Calculated properties

TlAsS2 (P21) / r2SCAN+rVV10 / density: 5.41 g/cm^3 / energy relative to competing phases: 40 meV/atom / atomisation energy per atom: 3.18 eV atom⁻¹; vs expt.: TlAsS2 (lorandite, P21/c): density = 5.53 g/cm³
KCuPdSe5 (P21/m) / r2SCAN+rVV10 / density: 5.20 g/cm^3 / energy relative to competing phases: -14 meV/atom / atomisation energy per atom: 3.37 eV atom⁻¹